Computed values

Crystal, Space group, System, Method, Remark, Result, experiment
rutile-type RhO₂, -, -, vdW-DF-C09, -, density of states within about 0.2 eV of the Fermi level 0.615 states/eV per atom, -
WSiC₂, #160, -, PBEsol, -, density of states within about 0.2 eV of the Fermi level 0.391 states/eV per atom; mean Fermi velocity 3.442 10⁵ m/s; shear modulus (Hill average) 114.8 GPa; Young's modulus (Hill average) 296.0 GPa; elastic constant C11 429.1 GPa; elastic constant C12 138.4 GPa, -
rock-salt CsF, #225, -2% (001) biaxial strain, r2SCAN, -, density 4.780 g/cm³; mean distance to the nearest neighbour 2.947 Å; shortest distance from F to its first shell of neighbours 2.947 Å; longest distance from F to its first shell of neighbours 3.039 Å; strain normal to the (001) plane 1.048 %, unstrained CsF (Fm-3m): density 4.64 g/cm³ (single crystal)
calcium lead selenide CaPbSe₂, #123, -, PBEsol, -, shear modulus (Hill average) 29.81 GPa; Young's modulus (Hill average) 75.41 GPa; highest zone-centre vibration of the computed cell 162.6 cm⁻¹; Poisson's ratio (Hill average) 0.265; longitudinal speed of sound in a polycrystal 3.872 km/s; transverse speed of sound in a polycrystal 2.190 km/s, -
fluorite-type PtGa₂, #225, -, PET-OMat-S (machine-learned potential), -, lowest optical phonon at the zone centre (negative if imaginary) 148.8 cm⁻¹, -
RuO2, P42/mnm, -, PET-OMAD-S (machine-learned potential), -, shear modulus (Hill average) 91.99 GPa; Young's modulus (Hill average) 247.2 GPa; elastic constant C11 289.9 GPa; elastic constant C12 249.7 GPa; elastic constant C13 194.8 GPa; elastic constant C33 575.2 GPa, -
ordered AlAs₀.₂₅P₀.₇₅, #215, -, PBEsol, -, formation energy -0.53 eV/atom, -
Ge₂Si, #141, +3% (001) biaxial strain, optB86b-vdW, -, "energy relative to the unstrained cell 15.53 meV/atom; mean in-plane stress, positive in tension 3.517 GPa", -
hafnium nickel germanide HfNiGe, #216, -, PET-OMAD-S (machine-learned potential), -, bulk modulus 146 GPa, -
cubic BN, -, -2.4% uniaxial deformation along [110], PBEsol, -, calculated band gap 4.06 eV, "unstrained BN (zincblende, F-43m): band gap 6.4 eV (300 K, indirect)"
ordered Mg₀.₅Zn₀.₅O, #187, -2% (0001) biaxial strain, PET-MAD-S 1.6 (machine-learned potential), -, volume 10.9 Å³/atom, -
Li₄SO, #123, -, PBEsol, doubtful: the cell and its end members may not have kept one structure, energy of mixing from Li2O and Li2S in the Fm-3m structure 122.5 meV/atom, -
WC-type NbN, -, +2% uniaxial deformation along [112̄0], CHGNet 0.3.0 (machine-learned potential), -, "energy relative to the unstrained cell 2.376 meV/atom; uniaxial stress, positive in tension 3.592 GPa", -
niobium tungsten silicide NbWSi₄, #123, -, r2SCAN, -, formation energy -0.37 eV/atom, -
magnesium cadmium sulfide MgCd₂S₃, #119, -, PBEsol, -, volume 24.0 Å³/atom, -
MgCdSe2, R-3m, on the lattice of MgZnSe2, PBE, doubtful, hole mass (harmonic mean over directions) 0.581 m_e, -
Li-Au compound Li₃Au, #225, "under uniaxial strain of +3% in the [001] direction, other dimensions fixed", r2SCAN, -, mean distance to the nearest neighbour 2.736 Å; shortest distance from Li to its first shell of neighbours 2.736 Å; longest distance from Li to its first shell of neighbours 2.736 Å, -
Ni-Rh-Al compound NiRhAl₂, #123, -, PBEsol, -, density 7.119 g/cm³; mean distance to the nearest neighbour 2.537 Å; mean distance from Ni to its 8 nearest neighbours 2.537 Å; mean distance from Rh to its 8 nearest neighbours 2.537 Å, -
ordered Sc₀.₅Ga₀.₅N, #166, -, GW (G0W0@PBEsol), -, calculated band gap 2.64 eV, -
α-Sc, -, under 3 GPa, r2SCAN, -, "density of states within about 0.2 eV of the Fermi level 1.829 states/eV per atom; mean Fermi velocity 2.485 10⁵ m/s; Drude plasma energy (mean over directions) 3.967 eV; Drude plasma energy (in the basal plane) 3.205 eV; Drude plasma energy (along c) 5.163 eV; resistivity times mean free path, ρλ (mean over directions) 8.836 10⁻¹⁶ Ω m²", -
NiAs-type TiAs, -, -, r2SCAN, -, density of states within about 0.2 eV of the Fermi level 0.763 states/eV per atom; mean Fermi velocity 3.138 10⁵ m/s, -
Ag-Pt compound AgPt, #123, -, PBEsol, -, volume 15.7 Å³/atom, -
zinc titanium oxide ZnTiO₃, #148, cell parameters taken from CdTiO₃, PBE0, -, calculated smallest direct gap 5.470 eV, unstrained ZnTiO3 (R-3): band gap 3.1 eV
zinc-blende AlP, F-43m, -, PBEsol, -, shear modulus (Hill average) 46.01 GPa; Young's modulus (Hill average) 117.3 GPa; elastic constant C11 127.9 GPa; elastic constant C12 66.05 GPa; elastic constant C44 60.04 GPa, -